Within r2SCAN+rVV10, HfBi2 (Pnnm) is found to have a theoretical SOC-corrected band gap of 0.00 eV. La3BC3 (Cmcm, no. 63) was studied in r²SCAN, where its occupation n_5d per La atom equals 1.8, its occupation n_4f per La atom equals 0.2, its occupied La 4f band centre relative to E_F equals -1.66 eV, its occupation n_2p per B atom equals 2.3, its occupation n_2p per C atom equals 3.3 and its occupied C 2p band centre relative to E_F equals -2.17 eV. Within r2SCAN shifted to the HSE06 gap + SOC, Ba2GeBi2 (P21/c, no. 14) is found to have an index of refraction at 42° to the a-axis for a wavelength of 589 nm of 3.23, a n(589 nm) at 26° from c of 3.47 and a refractive index at 589 nm for light polarized along b of 3.40. Ag8SeF6 (R-3, no. 148) was studied in r²SCAN, where its occupation n_4d per Ag atom equals 9.8, its centre of gravity of the occupied Ag 4d states with respect to the top of the valence band equals -2.72 eV, its occupation n_4p per Se atom equals 4.7, its centre of gravity of the occupied Se 4p states with respect to the top of the valence band equals -3.63 eV, its occupation n_2p per F atom equals 5.7 and its centre of gravity of the occupied F 2p states with respect to the top of the valence band equals -4.34 eV.